According to r²SCAN+rVV10 on rev-vdW-DF2 geometries, an ordered monolayer of the alkyne C12H5F17 (R-C≡CH → RCC* + ½ H2, R = 1H,1H,2H,2H-perfluorodecyl) on bare Cu(111) substrate (remark: not checked against measurements; a small difference, which magnifies errors) has a ΔE_rxn per additional molecule for a coverage change from 2.60 to 3.04 nm⁻² (exothermic if negative) of -2.9 eV and a ΔE_rxn per additional molecule for a coverage change from 3.04 to 3.64 nm⁻² (exothermic if negative) of -1.8 eV.